Within rev-vdW-DF2, the reaction Co(iPr-amd)2* → Co(iPr-amd)* + iPr-amd* on Al/Co-terminated CoAl(110) (iPr-amd: N,N'-diisopropylacetamidinate) (remark: this method missed its lab check; the program warned about an electronic state; the saddle has no imaginary mode on a rigid slab; DFT didn't follow the whole path) is found to have an activation energy from the adsorbed reactant of 0.62 eV. decomposition of surface-bound CO into carbon and O adatoms on Ru(10-11) was studied in RPBE//rev-vdW-DF2, where its activation energy from the adsorbed reactant equals 1.73 eV and its transition-state energy relative to the gas-phase reactant equals 0.10 eV. Within RPBE//rev-vdW-DF2, the dissociation of adsorbed CH₂C(CH₂)O into adsorbed CH₂C(CH)O and H on Cu(111) is found to have an activation energy from the adsorbed reactant of 1.80 eV. Within optB88-vdW//rev-vdW-DF2, Cl atom transfer from adsorbed SiClOH to the Si-terminated Mo₃Si(110) surface, leaving SiOH* (remark: the same calculation in rev-vdW-DF2 missed its lab check) is found to have an activation energy from the adsorbed reactant of 0.36 eV. Within rev-vdW-DF2, the dissociation step HCl(a) → Cl(a) + H(a) on CsCl-type RuSi(110) terminated by both Ru and Si (remark: this method missed its lab check) is found to have an activation energy from the adsorbed reactant of 0.06 eV and a transition-state energy relative to the gas-phase reactant of -0.19 eV. Within RPBE//rev-vdW-DF2, BO* dissociation to B* and O* on the Si-terminated NbSi₂(10-12) surface is found to have an activation energy from the adsorbed reactant of 0.64 eV. the elementary step CNH* → CN* + H* over the silicon-terminated (021) facet of C49-phase TiSi₂ (axis convention a < c < b) was studied in optB88-vdW//rev-vdW-DF2 (remark: the same calculation in rev-vdW-DF2 missed its lab check), where its activation energy from the adsorbed reactant equals 1.01 eV. the reaction Pt(CH3)2(cod)* → Pt(CH2)(CH3)(cod)* + H* on Si-terminated PtSi(011) (axes b < a < c) (cod: 1,5-cyclooctadiene) was studied in optB88-vdW//rev-vdW-DF2 (remark: the same calculation in rev-vdW-DF2 missed its lab check; it probably has a faster way to split), where its activation energy from the adsorbed reactant equals 1.25 eV and its transition-state energy relative to the gas-phase reactant equals -0.88 eV. Within rev-vdW-DF2, H atom transfer from adsorbed CH₃CH to the Si-terminated TaSi₂(10-12) surface, leaving CH₃C* (remark: this method missed its lab check) is found to have an activation energy from the adsorbed reactant of 0.43 eV. the COOH* → CO₂* + H* step on the Si-terminated IrSi(011) slab (axes b < a < c) was studied in optB88-vdW//rev-vdW-DF2 (remark: the same calculation in rev-vdW-DF2 missed its lab check), where its activation energy from the adsorbed reactant equals 0.77 eV. Within rev-vdW-DF2, the dissociation of adsorbed CCH₂CH₂CCCH₂CHC into adsorbed CCH₂CH₂CCCHCHC and H on Ir(111) (remark: this method missed its lab check) is found to have an activation energy from the adsorbed reactant of 1.09 eV. the reaction AlH3(N(CH3)3)* → AlH3* + N(CH3)3* on Al-terminated RuAl(100) precovered with 14.9 Al per nm² (1.07 nm² cell) was studied in optB88-vdW//rev-vdW-DF2 (remark: the same calculation in rev-vdW-DF2 missed its lab check on clean surfaces' barriers; a bond is so stretched that an adsorbate may be little more than its pieces; an adsorbed state may be short-lived; the barrier may be far too high, as the path may not begin at the reactant's lowest pose; the layer is metastable; only an estimate, as no saddle converged), where its activation energy from the adsorbed reactant equals 0.59 eV. Within optB88-vdW//rev-vdW-DF2, decomposition of surface-bound CO into carbon and O adatoms on Ni(111) (remark: the same calculation in rev-vdW-DF2 missed its lab check) is found to have an activation energy from the adsorbed reactant of 2.84 eV and a transition-state energy relative to the gas-phase reactant of 0.91 eV. Al(C₂H₅)₃Cl(ads) → Al(C₂H₅)₂Cl(ads) + C₂H₅(ads) on Al-terminated theta-CuAl₂(001) was studied in RPBE//rev-vdW-DF2, where its activation energy from the adsorbed reactant equals 0.38 eV. RhH(PF₃)₄* decomposition to RhH(PF₃)₃* + PF₃* on an Si-terminated MnP-type RhSi(011) slab with axes labelled so that b < a < c was studied in rev-vdW-DF2 (remark: this method missed its lab check), where its activation energy from the adsorbed reactant equals 0.50 eV and its transition-state energy relative to the gas-phase reactant equals -0.13 eV. the elementary step HCOOH* → HCOO* + H* on O-covered Mo(110) with 10.7 preadsorbed O atoms per nm² (simulation cell of 1.12 nm² in the surface plane) was studied in RPBE//rev-vdW-DF2 (remark: the layer rearranges into a lower form than its reference; the layer has a lower arrangement that the search missed; counts from the reactant's rearranged layer; the top may be too high, as its layer is in a higher form than the reactant's), where its activation energy from the adsorbed reactant equals 1.04 eV and its reverse barrier referenced to the products adsorbed separately equals 2.03 eV. the reaction CH3CH(CH3)NCCH3* → CH3CH(CH3)NCCH2* + H* on Al/Ni-terminated NiAl(110) was studied in rev-vdW-DF2 (remark: this method missed its lab check), where its activation energy from the adsorbed reactant equals 1.08 eV. the decomposition AlI₂* → AlI* + I* over Al-terminated γ-TiAl(110) was studied in optB88-vdW//rev-vdW-DF2 (remark: the same calculation in rev-vdW-DF2 missed its lab check), where its activation energy from the adsorbed reactant equals 0.21 eV. MoBr* dissociation to Mo* and Br* on the Si-terminated Mo₅Si₃(110) surface was studied in r2SCAN+rVV10//rev-vdW-DF2 (remark: the same calculation in rev-vdW-DF2 missed its lab check; the barrier may be too low, as DFT didn't follow the whole path), where its activation energy from the adsorbed reactant equals 1.43 eV. the dissociation of adsorbed C₂H₂ into adsorbed CHC and H on Co(0001) was studied in r2SCAN+rVV10//rev-vdW-DF2 (remark: the same calculation in rev-vdW-DF2 missed its lab check), where its activation energy from the adsorbed reactant equals 1.16 eV and its transition-state energy relative to the gas-phase reactant equals -1.95 eV. Within optB88-vdW//rev-vdW-DF2, the reaction Mo(NH3)Br4* → Mo(HBr)(NH2)Br3* on Mo/N-terminated β-Mo2N(001) (remark: the same calculation in rev-vdW-DF2 missed its lab check) is found to have an activation energy from the adsorbed reactant of 1.46 eV. the reaction Ti(NH2)(Cp)* → TiCp(NH)* + H* on N/Ti-terminated TiN(100) was studied in r2SCAN+rVV10//rev-vdW-DF2 (remark: the same calculation in rev-vdW-DF2 missed its lab check), where its activation energy from the adsorbed reactant equals 1.08 eV. Within r2SCAN+rVV10//rev-vdW-DF2, the reaction SiH2F* → SiH2* + F* on Rh(211) (remark: the same calculation in rev-vdW-DF2 missed its lab check; a bond is so stretched that an adsorbate may be little more than its pieces; only an estimate, as no saddle converged; the slab's lower magnetic state isn't used) is found to have an activation energy from the adsorbed reactant of 1.21 eV. Within r2SCAN+rVV10//rev-vdW-DF2, the reaction cyclo[C(CH2CH3)(SiCl3)CHCHCHCH]* → (EtCp)* + SiCl3* on Ni/Si-terminated NiSi(010) (axes b < a < c) (remark: the same calculation in rev-vdW-DF2 missed its lab check; the barrier may be too low, as DFT didn't follow the whole path) is found to have an activation energy from the adsorbed reactant of 2.22 eV and a transition-state energy relative to the gas-phase reactant of -0.27 eV.